Simulation summary

| crystal | space group | system | functional | remark | result |
|---|---|---|---|---|---|
| Ba3Al2Sn2 | - | (100)-oriented film, ~11 Å thick, outermost Al replaced by In | hybrid DFT (HSE06) | - | electron work function 3.5 eV |
| V9Mo2 | C2/m | (110) surface, 11.9 Å film | r2SCAN+SOC | - | D(E) averaged from about 0.2 eV below to about 0.2 eV above EF 1.281 states/eV per atom |
| hexagonal FeCo3Ni3(0001) | P63/m, No. 176 | 10.0-Å-thick slab | hybrid DFT (HSE06) | doubtful | D(E) averaged from about 0.2 eV below to about 0.2 eV above EF 0.199 states/eV per atom; spin polarization P close to the Fermi level 14.67 % |
| monoclinic MgPb4Se5 | C2/m, No. 12 | - | MACE-MPA-0 (machine-learned potential) | - | lowest zone-center optical phonon frequency (negative if imaginary) 36.39 cm-1 |
| monoclinic Ga4Al2P3As3 | Pm, No. 6 | neutral Al_As (site 1 of 3), simulation box of 24 atoms | r2SCAN+D3(BJ) | doubtful | total spin moment per cell 0.228 μB; maximum spin magnetic moment on a single atom 0.040 μB |
| monoclinic Hf4Zr2CN5 | C2/m, No. 12 | - | PET-OMat-S (machine-learned potential) | - | heat of formation -1.7 eV atom⁻¹ |
| AuAl | P63/mcm | (0001) surface, 7.1 Å film | optB88-vdW | doubtful | D(E) averaged from about 0.2 eV below to about 0.2 eV above EF 0.366 states/eV per atom |
| orthorhombic Sr2Rh5Ge4 | Fmmm, No. 69 | neutral V_Rh (site 3 of 3), 33-atom host supercell, chemical potentials taken from the elemental phases | hybrid DFT (HSE06) | doubtful: it includes the strain energy of another functional's geometry | formation energy 1.9 eV |
| orthorhombic Ca3Cu2Ga9 | Immm, No. 71 | - | rev-vdW-DF2 | - | D(E) averaged from about 0.4 eV below to about 0.4 eV above EF 0.278 states/eV per atom |
| monoclinic La2Pt3Zn2 | P21/m, No. 11 | neutral La_i, 28-atom host supercell, chemical potentials taken from the elemental phases | PET-MAD-S 1.6 (machine-learned potential) | - | formation energy 3.0 eV |
| Sn8Si7C | P1 | neutral Sn-on-Si antisite (site 7 of 7), 32-atom cell, from the pure elements | DFT (PBEsol) | - | formation energy 0.2 eV |
| tetragonal Hf2Ta3Nb2C7 | I4mm, No. 107 | - | TM | - | D(E) averaged from about 0.4 eV below to about 0.4 eV above EF 0.299 states/eV per atom |
| cubic MgNi2Sb(110) | Fm-3m, No. 225 | 8.6-Å-thick slab | DFT (PBEsol) | doubtful | D(E) averaged from about 0.2 eV below to about 0.2 eV above EF 0.519 states/eV per atom |
| orthorhombic La2AgAu | Pmn21, No. 31 | - | rMS-RPBEl | doubtful: it includes the strain energy of another functional's geometry | mixing enthalpy with respect to Pnma LaAu and Pnma LaAg -3.252 meV/atom |
| tetragonal CrFeRh14 | P4/mmm, No. 123 | neutral V_Rh (site 2 of 5), 32-atom host supercell, chemical potentials taken from the elemental phases | SevenNet-0 (machine-learned potential) | - | formation energy 0.8 eV |
| InAl4P2As3 | Imm2 | Sn substituting for Al (site 1 of 4), 1 in 12 | hybrid DFT (HSE06) | doubtful: it includes the strain energy of another functional's geometry | substitution energy 2.3 eV |
| PbGeTeO6 | P312 | V substituting for Te, 1 in 6 | AM05 | doubtful: it includes the strain energy of another functional's geometry | substitution energy -2.5 eV |
| tetragonal HfIrCoAl | I-4m2, No. 119 | - | AM05 | - | D(E) averaged from about 0.4 eV below to about 0.4 eV above EF 0.500 states/eV per atom; spin polarization P close to the Fermi level 14.63 %; maximum spin magnetic moment on a single atom 0.880 μB |
| hexagonal La5Si3O | P63/mcm, No. 193 | B_O, 1-in-4 replacement | DFT (PBEsol) | - | substitution energy 7.1 eV |
| Nb6C3N | R3 | B substituting for C (site 1 of 3), 1 in 12 | DFT (r2SCAN) | - | substitution energy 0.5 eV |
| triclinic ordered AgBTe0.5Se1.5 | P1, No. 1 | - | hybrid DFT (HSE06) | - | 50th-percentile optical transition energy 5.337 eV |
| triclinic La2YIn3Se4S2 | P-1, No. 2 | - | SOGGA | doubtful: it includes the strain energy of another functional's geometry | heat of formation -1.3 eV atom⁻¹ |
| cubic Nb4SbSe8(001) | F-43m, No. 216 | 5.3-Å-thick slab | DFT (r2SCAN) | - | calculated band-gap energy 0.0 eV |
| orthorhombic La4Te7 | Cmm2, No. 35 | I_Te (5-fold site), 1-in-21 replacement | rev-vdW-DF2 | - | D(E) averaged from about 0.4 eV below to about 0.4 eV above EF 0.169 states/eV per atom |